Calculated properties

According to r2SCAN+rVV10, a film of TaC (100) on As$_{2}$S$_{3}$ (010) (remark: this method failed a lab check: work of separation) has a work of separation of 0.81 J/m².